- ZrTiN2 (P4/mmm), (110) surface, 8.9 Å film: PBE avg. NN distance rNN 2.128 Å, slab thickness d between the centres of the outermost atoms 6.830 Å, smallest interatomic separation 2.009 Å
- ordered WSe1.5S0.5 (Cm), 2D form, layer number N = 1: PBE+D3(BJ) avg. NN distance rNN 2.472 Å, thickness between the outermost atoms 3.459 Å, lattice parameter a 6.503 Å, b-axis lattice constant 11.27 Å
- CoNiSi4(101) slab (P4/mmm), t_film = 9.2 Å: PBEsol avg. NN distance rNN 2.289 Å, slab thickness d between the centres of the outermost atoms 7.617 Å, smallest interatomic separation 2.263 Å
- B2 MgRh(110) slab, t_film = 10.9 Å: PBEsol avg. NN distance rNN 2.639 Å, slab thickness d between the centres of the outermost atoms 8.917 Å, smallest interatomic separation 2.596 Å
- monoclinic AlNbO4(100) slab (C2/m), t_film = 5.8 Å: PBE avg. NN distance rNN 1.856 Å, slab thickness d between the centres of the outermost atoms 4.085 Å, smallest interatomic separation 1.820 Å
- β-AsBiO4(001) slab, t_film = 5.8 Å: PBEsol avg. NN distance rNN 1.830 Å, slab thickness d between the centres of the outermost atoms 4.639 Å, smallest interatomic separation 1.691 Å
- AlO3Sc(11-20) slab (R3m), t_film = 9.6 Å: PBEsol avg. NN distance rNN 1.874 Å, slab thickness d between the centres of the outermost atoms 9.271 Å, smallest interatomic separation 1.748 Å
- HfN3TiZr(010) slab (Imm2), t_film = 6.7 Å: PBEsol avg. NN distance rNN 2.142 Å, slab thickness d between the centres of the outermost atoms 4.607 Å, smallest interatomic separation 2.023 Å